DFT results

ωB97M-V//r2SCAN+rVV10 run on LiF(100), ligand transfer F* + SiCl(CH3)3 → Cl* + SiF(CH3)3, which hands Cl to a top Li atom (originally bonded to 5 F), 1.18 nm² cell (remark: not checked against measurements; the product has a lower form) finished: reaction energy (from the separated reactants to the separated products) = 1.53 eV, desorption energy of the gaseous product = 1.10 eV
r2SCAN+rVV10//rev-vdW-DF2 run on O2* dissociation to 2 O* on Ru(10-15) + 1.2 dmbd/nm², 1.69 nm² cell, dmbd: 2,3-dimethylbutadiene (remark: not checked against measurements; an adsorbed state may be short-lived; it may split as it lands) finished: reaction energy (each species adsorbed separately) = -3.95 eV
r2SCAN+rVV10//rev-vdW-DF2 run on reaction Ni(EtCp)2* + H* → Ni(EtCp)* + EtCpH* on Ni/Si-terminated NiSi(010) (axes b < a < c), EtCpH: 1-ethylcyclopentadiene (remark: this method puts whole depositions too far uphill) finished: reaction energy (each species adsorbed separately) = -2.85 eV
r2SCAN+rVV10//rev-vdW-DF2 run on the reaction Pt(CH2CHCH2)2* → Pt(CH2CHCH2)(CH2CCH2)* + H* on Pt(111) (remark: this method puts whole depositions too far uphill) finished: reaction energy (each species adsorbed separately) = -0.10 eV
rev-vdW-DF2 on r2SCAN+rVV10 geometries run on hydrogen-free a-SiOC containing 9 at.% carbon (Si42C10O64 cell), reaction Si-O + H2S → Si-SH + H-O of one molecule with one Si-O bond, min. found across such bonds (remark: the same calculation in r2SCAN+rVV10 missed its lab check on reaction energies; the glass is a bond-switching model) finished: reaction energy (from the free gas and the empty glass, negative if favourable) = -0.61 eV
rev-vdW-DF2 run on reaction NiCp(NO)* → Ni(cyclo[CCHCHCHCH])(NO)* + H* on Ni-terminated δ-Ni2Si(100) (axes b < a < c) precovered with 15.3 Si per nm², lateral cell area: 1.05 nm² (remark: this method puts whole depositions too far uphill; the surface itself rearranges; an adsorbed state may be short-lived) finished: reaction energy (each species adsorbed separately) = -0.31 eV
PBE0-D3(BJ) on r2SCAN+rVV10 geometries run on amorphous sp²-bonded BN, reaction B-N + HBr → B-Br + H-N of one molecule with one B-N bond, at one 1.48 Å bond picked for a low product, with the attacked B bonded to 3 N, and the leaving N to 3 B at angles of 102° and 143° to the bond (remark: the same calculation in r2SCAN+rVV10 missed its lab check on reaction energies; the glass is a bond-switching model; other bonds change too; the molecule splits at another bond first) finished: reaction energy (from the free gas and the empty glass, negative if favourable) = -2.15 eV
r2SCAN+rVV10 run on hydroxylated monoclinic HfO2(-111), with 2.3 terminal OH and 2.3 bridging OH per nm², reaction O-H* + O-AlMe2* → (O)2AlMe* + CH4 (later ligand exchange; following O-H* + AlMe3 → O-AlMe2* + CH4; the grafted Al is bonded to one O and one OH of the surface), 1.31 nm² cell (remark: not checked against measurements) finished: reaction energy (to the separated products) = 0.30 eV, reaction energy (to the separated products, at the best site found) = 0.12 eV, reaction energy (to the adsorbed products, before desorption) = 0.12 eV, desorption energy of the gaseous product = 0.18 eV
r2SCAN+rVV10//rev-vdW-DF2 run on dissociation of adsorbed CH3CHCH2 into CH3CCH2* and H* on Al-terminated NiAl(100) (remark: not checked against measurements) finished: reaction energy (each species adsorbed separately) = 0.08 eV
rev-vdW-DF2 run on CH2CH* + O* -> CH2C* + OH* on Ir (100) (remark: not checked against measurements) finished: reaction energy (each species adsorbed separately) = -0.24 eV
PBE0-D3(BJ) on r2SCAN+rVV10 geometries run on amorphous hydrogenated silicon-rich nitride (SiN:H) with 13 atomic percent hydrogen (simulation cell Si52N56H16), reaction Si-H + HCl → Si-Cl + H2 of one molecule with one Si-H bond, one representative scissile bond of 1.48 Å, first coordination shells: 1 H and 3 N around the attacked Si, 1 Si around the leaving H (remark: the same calculation in r2SCAN+rVV10 missed its lab check on reaction energies; the glass is a bond-switching model) finished: reaction energy (from the free gas and the empty glass, with the by-product removed to the gas, negative if favourable) = -0.81 eV
rev-vdW-DF2//r2SCAN+rVV10 run on (10-14)-oriented NiCl2 surface, ligand transfer Cl* + Ga(CH3)3 → CH3* + GaCl(CH3)2, which hands CH3 to a top Ni atom (originally bonded to 5 Cl), A = 1.44 nm² per surface cell (remark: not checked against measurements; its electronic state is in doubt) finished: reaction energy (from the separated reactants to the adsorbed products, before desorption) = 0.16 eV
r2SCAN+rVV10//rev-vdW-DF2 run on the reaction AlH2(iPr-amd)* → AlH(iPr-amd)* + H* on Co(0001), iPr-amd: N,N'-diisopropylacetamidinate (remark: this method puts whole depositions too far uphill; its magnetic state may differ from rev-vdW-DF2's) finished: reaction energy (each species adsorbed separately) = -0.06 eV
RPBE//rev-vdW-DF2 run on BH3* → BH2* + H* on Rh(111) with 2.5 nm⁻² of preadsorbed N,N'-dimethylacetamidinate, 1.57 nm² cell, Me-amd: N,N'-dimethylacetamidinate (remark: not checked against measurements) finished: reaction energy (each species adsorbed separately) = -0.19 eV
HSE06-D3(BJ)//r2SCAN+rVV10 run on (01-12)-oriented InF3 surface, ligand transfer F* + Ga(NMe2)3 → NMe2* + GaF(NMe2)2, which hands NMe2 to a top In atom (originally bonded to 6 F), A = 1.17 nm² per surface cell (remark: not checked against measurements; a structure isn't fully relaxed; its electronic state is in doubt; the product has a lower form) finished: reaction energy (from the separated reactants to the separated products) = 1.19 eV, desorption energy of the gaseous product = 3.33 eV
rev-vdW-DF2//r2SCAN+rVV10 run on Si(100)-2×1 with the dangling bond of every dimer atom saturated by one Cl, etch step (*Si)2(*SiCl)SiCl + HCl(g) → (*Si)2SiCl2 + *SiHCl (HCl breaking the Si-Si dimer bond; doped with As; As in place of a subsurface Si, two bonds from the site), 1.18 nm² slab model (remark: not checked against measurements; a state is metallic, and so sensitive to the k-mesh; for very heavy doping, and the dopant's effect is uncertain by about 0.1 eV) finished: reaction energy (from the separated reactants to the product) = -0.01 eV